r2SCAN meta-GGA gives Ag$_{2}$AuMg$_{2}$ [C2/m] an average Bader volume of Mg of 6.2 Å³, an average Bader volume of Ag of 23.5 Å³ and an average Bader volume of Au of 28.8 Å³.

r2SCAN meta-GGA predicts that CoNi$_{2}$Ti [I4/mmm] has an average Bader volume of Ti of 8.9 Å³, an average Bader volume of Co of 12.2 Å³ and an average Bader volume of Ni of 12.6 Å³.

r2SCAN meta-GGA gives FrNaPbF6 [P312] an average Bader volume of Fr of 43.0 Å³, an average Bader volume of Na of 8.4 Å³, an average Bader volume of Pb of 13.3 Å³ and an average Bader volume of F of 18.5 Å³.

r²SCAN+U gives GdTiO3 [Pnma] an average Bader volume of Gd of 14.0 Å³, an average Bader volume of Ti of 7.8 Å³ and an average Bader volume of O of 12.5 Å³.

r2SCAN meta-GGA predicts that PdPt$_{9}$Sn$_{2}$ [P4/mmm] has an average Bader volume of Pd of 13.9 Å³, an average Bader volume of Pt of 16.7 Å³ and an average Bader volume of Sn of 13.3 Å³.

r2SCAN meta-GGA predicts that TlB3O5 [P212121] has an average Bader volume of Tl of 30.3 Å³, an average Bader volume of B of 1.4 Å³ and an average Bader volume of O of 15.2 Å³.

r2SCAN meta-GGA predicts that AgIrZn$_{2}$ [P4/mmm] has an average Bader volume of Ir of 18.4 Å³, an average Bader volume of Ag of 17.4 Å³ and an average Bader volume of Zn of 11.2 Å³.

r²SCAN+rVV10 gives BeCs$_{2}$S$_{4}$V [Fddd] an average Bader volume of Cs of 37.9 Å³, an average Bader volume of Be of 2.0 Å³, an average Bader volume of V of 10.2 Å³ and an average Bader volume of S of 34.9 Å³.

r2SCAN meta-GGA predicts that Co$_{4}$Si [I4/m] has an average Bader volume of Co of 10.6 Å³ and an average Bader volume of Si of 11.9 Å³.

r²SCAN+U predicts that F$_{6}$Li$_{2}$U [P$\bar{3}$1m] has an average Bader volume of Li of 2.8 Å³, an average Bader volume of U of 17.1 Å³ and an average Bader volume of F of 14.3 Å³.

r2SCAN meta-GGA predicts that Al$_{2}$MgN$_{4}$Si [I$\bar{4}$2m] has an average Bader volume of Mg of 5.0 Å³, an average Bader volume of Al of 3.9 Å³, an average Bader volume of Si of 3.3 Å³ and an average Bader volume of N of 17.0 Å³.

r2SCAN meta-GGA predicts that SrCaRu2O8 [P-3m1] has an average Bader volume of Sr of 17.8 Å³, an average Bader volume of Ca of 12.5 Å³, an average Bader volume of Ru of 12.7 Å³ and an average Bader volume of O of 17.9 Å³.

r2SCAN meta-GGA predicts that α-MnS [Fm-3m] has an average Bader volume of Mn of 11.2 Å³ and an average Bader volume of S of 23.3 Å³.

r2SCAN meta-GGA gives Fe$_{4}$Zn$_{5}$ [I4/mmm] an average Bader volume of Fe of 12.3 Å³ and an average Bader volume of Zn of 13.2 Å³.

r2SCAN meta-GGA predicts that CoCuSc [Imma] has an average Bader volume of Sc of 11.1 Å³, an average Bader volume of Co of 16.0 Å³ and an average Bader volume of Cu of 15.4 Å³.

r2SCAN meta-GGA gives InMg$_{3}$Rh$_{2}$ [Cmmm] an average Bader volume of Mg of 6.1 Å³, an average Bader volume of Rh of 29.2 Å³ and an average Bader volume of In of 25.0 Å³.